Simulation summary

monoclinic HfTa2Ge4Si2 (P2) by PBEsol => Ta–neighbour distance averaged over the 10 closest atoms 2.770 Å, Hf–neighbour distance averaged over the 10 closest atoms 2.784 Å